First-principles data

compound	symmetry	case	measured	theory	result
tetragonal RbCoO2	I-42d	transition: Néel	-	r2SCAN+rVV10 fit to orders, mean field	Néel temperature in the mean-field approximation from a fit to the energies of magnetic configurations 1219 K
orthorhombic MnO2	Pnnm	transition: Néel	-	r2SCAN+U fit to orders, mean field	Néel temperature in the mean-field approximation from a fit to the energies of magnetic configurations 179 K
Ni3(BO3)2 kotoite	-	transition: Néel	Curie-Weiss temperature = -5 K (kotoite, polycrystal, magnetic susceptibility)	r2SCAN+U fit to orders	Néel temperature in the mean-field approximation from a fit to the energies of magnetic configurations 39 K; paramagnetic Curie temperature θp by total-energy mapping of magnetic orders 2 K; spin-wave bandwidth (total-energy mapping method) 17 meV; spin-wave speed c from a spin model fitted to the energies of magnetic orderings 2.8 km s⁻¹
rhombohedral MnTcO3	R3c	transition: Néel	-	r2SCAN+U fit to orders, mean field	Néel temperature in the mean-field approximation from a fit to the energies of magnetic configurations 657 K